Calculated properties

r2SCAN meta-GGA predicts that the (11-20) surface of Hf4C3N [R-3m] (6.6 Å film) has a workfunction of 3.16 eV.
DFT (PBEsol) gives a two-dimensional crystal of HfZrS2Te2 a workfunction of 5.00 eV.